Simulation summary

According to r2SCAN+rVV10//rev-vdW-DF2, the reaction Ir(hfac)(CO)2(g) + 15/2 O3(g) → Ir(s) + 5/2 CF2O(g) + 9/2 CO2(g) + 15/2 O2(g) + HF(g) (hfac: hexafluoroacetylacetonate) (remark: this method missed its lab check, putting depositions too far uphill) has a reaction energy (electronic) of -29.72 eV, a reaction free energy at 200 °C with each gas at 1 bar of -34.65 eV, a reaction free energy at 300 °C with each gas at 1 bar of -35.68 eV and a reaction free energy at 400 °C with each gas at 1 bar of -36.68 eV.

At the optB88-vdW//rev-vdW-DF2 level, the reaction Ni(acac)2(g) + 6 HCOOH(g) → Ni(s) + 16 CO(g) + 13 H2(g) (acac: acetylacetonate) (remark: this method missed its lab check, putting depositions too far uphill) shows a reaction energy (electronic) of 19.89 eV, a reaction free energy at 200 °C with each gas at 1 bar of 1.69 eV, a reaction free energy at 300 °C with each gas at 1 bar of -1.37 eV and a reaction free energy at 400 °C with each gas at 1 bar of -4.45 eV.

At the r2SCAN+rVV10//rev-vdW-DF2 level, the reaction Mo(N(CH3)2)4(g) + 12 HCOOH(g) → Mo(s) + 7 CO2(g) + 10 CO(g) + 12 H2(g) + 3 CH4(g) + 4 NH3(g) (remark: this method missed its lab check, putting depositions too far uphill) shows a reaction energy (electronic) of 9.70 eV, a reaction free energy at 200 °C with each gas at 1 bar of -7.93 eV, a reaction free energy at 300 °C with each gas at 1 bar of -10.94 eV and a reaction free energy at 400 °C with each gas at 1 bar of -13.98 eV.

At the RPBE//rev-vdW-DF2 level, the reaction Pt(CH3)3Cp(g) + (CH3)3CNH2(g) → Pt(s) + CH3C(CH2)NH2(g) + 9/2 C2H4(g) (remark: this method missed its lab check, putting depositions too far uphill) shows a reaction energy (electronic) of 1.15 eV, a reaction free energy at 200 °C with each gas at 1 bar of -1.68 eV, a reaction free energy at 300 °C with each gas at 1 bar of -2.22 eV and a reaction free energy at 400 °C with each gas at 1 bar of -2.75 eV.

At the optB88-vdW//rev-vdW-DF2 level, the reaction HfCpCl3(g) + (CH3)3CNH2(g) → HfN(s) + CH3C(CH2)CH3(g) + 5/2 C2H2(g) + 3 HCl(g) (remark: this method missed its lab check, putting depositions too far uphill) shows a reaction energy (electronic) of 8.60 eV, a reaction free energy at 200 °C with each gas at 1 bar of 4.78 eV, a reaction free energy at 300 °C with each gas at 1 bar of 4.11 eV and a reaction free energy at 400 °C with each gas at 1 bar of 3.44 eV.

At the RPBE//rev-vdW-DF2 level, the reaction Co(iPr-amd)2(g) + 2 SiH4(g) → CoSi2(s) + 2 CH3CH(CH3)NCCH2(g) + 2 CH3CN(g) + C2H4(g) + 7 H2(g) (iPr-amd: N,N'-diisopropylacetamidinate) (remark: this method missed its lab check, putting depositions too far uphill) shows a reaction energy (electronic) of 3.27 eV, a reaction free energy at 200 °C with each gas at 1 bar of -4.12 eV, a reaction free energy at 300 °C with each gas at 1 bar of -5.42 eV and a reaction free energy at 400 °C with each gas at 1 bar of -6.73 eV.

According to optB88-vdW//rev-vdW-DF2, the reaction Ti(CH3)2Cp2(g) + SiCl4(g) → TiSi(s) + 6 C2H2(g) + 4 HCl(g) (remark: this method missed its lab check, putting depositions too far uphill) has a reaction energy (electronic) of 16.97 eV, a reaction free energy at 200 °C with each gas at 1 bar of 10.09 eV, a reaction free energy at 300 °C with each gas at 1 bar of 8.84 eV and a reaction free energy at 400 °C with each gas at 1 bar of 7.58 eV.

At the rev-vdW-DF2 level, the reaction Ru(C6H6)(chd)(g) + 8 H2(g) → Ru(s) + C6H6(g) + 6 CH4(g) (chd: 1,3-cyclohexadiene) (remark: this method missed its lab check, putting depositions too far uphill) shows a reaction energy (electronic) of -7.40 eV, a reaction free energy at 200 °C with each gas at 1 bar of -5.58 eV, a reaction free energy at 300 °C with each gas at 1 bar of -5.44 eV and a reaction free energy at 400 °C with each gas at 1 bar of -5.27 eV.

At the RPBE//rev-vdW-DF2 level, the reaction 1/2 [ScBr3]2(g) + 4 SiH4(g) → ScSi(s) + 3 SiH3Br(g) + 7/2 H2(g) (remark: this method missed its lab check, putting depositions too far uphill) shows a reaction energy (electronic) of 1.54 eV, a reaction free energy at 200 °C with each gas at 1 bar of 0.41 eV, a reaction free energy at 300 °C with each gas at 1 bar of 0.19 eV and a reaction free energy at 400 °C with each gas at 1 bar of -0.03 eV.

According to optB88-vdW//rev-vdW-DF2, the reaction Ni(iPr-amd)2(g) + 4 AlH3(N(CH3)3)(g) → NiAl3(s) + AlH2(iPr-amd)(g) + 4 N(CH3)3(g) + 2 CH3CHCH2(g) + CH3CN(g) + 9/2 H2(g) + NH3(g) (iPr-amd: N,N'-diisopropylacetamidinate) (remark: this method missed its lab check, putting depositions too far uphill) has a reaction energy (electronic) of -0.66 eV, a reaction free energy at 200 °C with each gas at 1 bar of -6.91 eV, a reaction free energy at 300 °C with each gas at 1 bar of -8.11 eV and a reaction free energy at 400 °C with each gas at 1 bar of -9.31 eV.

According to r2SCAN+rVV10//rev-vdW-DF2, the reaction 6 [AlH(CH3)2]2(g) + 1/2 [ScBr3]2(g) → Al3Sc(s) + 6 Al(CH3)3(g) + 3 Al(CH3)2Br(g) + 6 H2(g) (remark: this method missed its lab check, putting depositions too far uphill) has a reaction energy (electronic) of 4.41 eV, a reaction free energy at 200 °C with each gas at 1 bar of -1.77 eV, a reaction free energy at 300 °C with each gas at 1 bar of -2.95 eV and a reaction free energy at 400 °C with each gas at 1 bar of -4.13 eV.

According to rev-vdW-DF2, the reaction Cu(P(CH3)3)Cp(g) + 1/2 O2(g) + NH3(g) → Cu(s) + CpH(g) + P(CH3)3(g) + 1/2 N2(g) + H2O(g) (remark: this method missed its lab check, putting depositions too far uphill) has a reaction energy (electronic) of -1.94 eV, a reaction free energy at 200 °C with each gas at 1 bar of -2.66 eV, a reaction free energy at 300 °C with each gas at 1 bar of -2.78 eV and a reaction free energy at 400 °C with each gas at 1 bar of -2.91 eV.

At the rev-vdW-DF2 level, the reaction Cu(hfac)(cod)(g) + 2 AlH3(N(CH3)3)(g) → CuAl(s) + AlH2(hfac)(g) + cod(g) + 2 N(CH3)3(g) + 2 H2(g) (cod: 1,5-cyclooctadiene, hfac: hexafluoroacetylacetonate) (remark: this method missed its lab check, putting depositions too far uphill) shows a reaction energy (electronic) of -1.38 eV, a reaction free energy at 200 °C with each gas at 1 bar of -3.44 eV, a reaction free energy at 300 °C with each gas at 1 bar of -3.84 eV and a reaction free energy at 400 °C with each gas at 1 bar of -4.23 eV.

According to rev-vdW-DF2, the reaction Ru(Me-amd)2(CO)2(g) + Al(CH3)3(g) → RuAl(s) + 7/2 C2H4(g) + 4 HCN(g) + 2 CO(g) + 9/2 H2(g) (Me-amd: N,N'-dimethylacetamidinate) (remark: this method missed its lab check, putting depositions too far uphill) has a reaction energy (electronic) of 10.17 eV, a reaction free energy at 200 °C with each gas at 1 bar of 0.90 eV, a reaction free energy at 300 °C with each gas at 1 bar of -0.72 eV and a reaction free energy at 400 °C with each gas at 1 bar of -2.34 eV.

At the RPBE//rev-vdW-DF2 level, the gas–solid reaction 5 Mo(CO)6(g) + 3 SiH4(g) → Mo5Si3(s) + 30 CO(g) + 6 H2(g) (remark: this method missed its lab check, putting depositions too far uphill) shows a reaction energy (electronic) of 19.65 eV, a reaction free energy at 200 °C with each gas at 1 bar of -0.67 eV, a reaction free energy at 300 °C with each gas at 1 bar of -4.53 eV and a reaction free energy at 400 °C with each gas at 1 bar of -8.34 eV.

At the optB88-vdW//rev-vdW-DF2 level, the reaction Ti(N(CH3)2)2Cl2(g) + 2 (CH3)2NNH2(g) → TiN(s) + 4 CH3NCH2(g) + 2 H2(g) + 1/6 N2(g) + 2 HCl(g) + 2/3 NH3(g) (remark: this method missed its lab check, putting depositions too far uphill) shows a reaction energy (electronic) of 2.87 eV, a reaction free energy at 200 °C with each gas at 1 bar of -1.93 eV, a reaction free energy at 300 °C with each gas at 1 bar of -2.73 eV and a reaction free energy at 400 °C with each gas at 1 bar of -3.53 eV.

According to optB88-vdW//rev-vdW-DF2, the reaction 3 WOF4(g) + 3/2 (CH3)2NNH2(g) → W(s) + 2 WF6(g) + 3 CO(g) + 6 H2(g) + 3/2 N2(g) (remark: this method missed its lab check, putting depositions too far uphill) has a reaction energy (electronic) of 6.21 eV, a reaction free energy at 200 °C with each gas at 1 bar of -0.14 eV, a reaction free energy at 300 °C with each gas at 1 bar of -1.16 eV and a reaction free energy at 400 °C with each gas at 1 bar of -2.20 eV.

At the rev-vdW-DF2 level, MoI4(g) + 8 SiH3Cl(g) → MoSi2(s) + 4 SiCl2(g) + 2 SiI2(g) + 12 H2(g) (remark: this method missed its lab check, putting depositions too far uphill) shows a reaction energy (electronic) of 4.21 eV, a reaction free energy at 200 °C with each gas at 1 bar of -1.56 eV, a reaction free energy at 300 °C with each gas at 1 bar of -2.63 eV and a reaction free energy at 400 °C with each gas at 1 bar of -3.70 eV.

According to r2SCAN+rVV10//rev-vdW-DF2, the reaction Ti(CH3CH(CH3)O)4(g) → Ti(s) + 4 C2H2(g) + 4 CO(g) + 10 H2(g) (remark: this method missed its lab check, putting depositions too far uphill) has a reaction energy (electronic) of 26.84 eV, a reaction free energy at 200 °C with each gas at 1 bar of 12.75 eV, a reaction free energy at 300 °C with each gas at 1 bar of 10.38 eV and a reaction free energy at 400 °C with each gas at 1 bar of 8.00 eV.

According to RPBE//rev-vdW-DF2, the reaction CoCp2(g) + 5/7 (CH3)3CNH2(g) → Co(s) + 15/7 CpH(g) + 5/7 CH3C(CH2)NH2(g) (remark: this method missed its lab check, putting depositions too far uphill) has a reaction energy (electronic) of 0.60 eV, a reaction free energy at 200 °C with each gas at 1 bar of -0.38 eV, a reaction free energy at 300 °C with each gas at 1 bar of -0.57 eV and a reaction free energy at 400 °C with each gas at 1 bar of -0.75 eV.

At the RPBE//rev-vdW-DF2 level, the reaction TaCp(CO)4(g) + 2 SiH4(g) → TaSi2(s) + 5/2 C2H4(g) + 4 CO(g) + 3/2 H2(g) (remark: this method missed its lab check, putting depositions too far uphill) shows a reaction energy (electronic) of 1.58 eV, a reaction free energy at 200 °C with each gas at 1 bar of -1.82 eV, a reaction free energy at 300 °C with each gas at 1 bar of -2.52 eV and a reaction free energy at 400 °C with each gas at 1 bar of -3.22 eV.

According to optB88-vdW//rev-vdW-DF2, the reaction Ti(C6H6)2(g) → TiC(s) + 8 C(s) + 3 CH4(g) (remark: this method missed its lab check, putting depositions too far uphill) has a reaction energy (electronic) of -5.72 eV, a reaction free energy at 200 °C with each gas at 1 bar of -6.87 eV, a reaction free energy at 300 °C with each gas at 1 bar of -7.08 eV and a reaction free energy at 400 °C with each gas at 1 bar of -7.28 eV.

According to rev-vdW-DF2, the reaction 3 Ni(s) + SiH4(g) → Ni3Si(s) + 2 H2(g) (remark: not checked against measurements) has a reaction energy (electronic) of -2.02 eV, a reaction free energy at 200 °C with each gas at 1 bar of -2.55 eV, a reaction free energy at 300 °C with each gas at 1 bar of -2.65 eV and a reaction free energy at 400 °C with each gas at 1 bar of -2.76 eV.

According to r2SCAN+rVV10//rev-vdW-DF2, the reaction Ru(CO)5(g) + 2 Al(C2H5)3(g) → RuAl2(s) + 6 C2H4(g) + 5 CO(g) + 3 H2(g) (remark: this method missed its lab check, putting depositions too far uphill) has a reaction energy (electronic) of 7.29 eV, a reaction free energy at 200 °C with each gas at 1 bar of -0.64 eV, a reaction free energy at 300 °C with each gas at 1 bar of -2.06 eV and a reaction free energy at 400 °C with each gas at 1 bar of -3.47 eV.